First-principles data

[r2SCAN] Li2CaO2 (P-3m1): energy above the convex hull of competing phases = 26 meV atom⁻¹
[r2SCAN] Fe10Pt17Al3 (P2/m): energy above the convex hull of competing phases = 56 meV atom⁻¹, density of states at the Fermi energy = 0.43 per eV per atom
[r2SCAN] orthorhombic Ni₆GaGe₂Sb (Pmc2₁): energy above the convex hull of competing phases = 26 meV atom⁻¹, density of states at the Fermi energy = 0.56 per eV per atom
[r2SCAN+D4] monoclinic ZrBi₃ (P2₁/m) (remark: with spin-orbit coupling): energy above the convex hull of competing phases = 52 meV atom⁻¹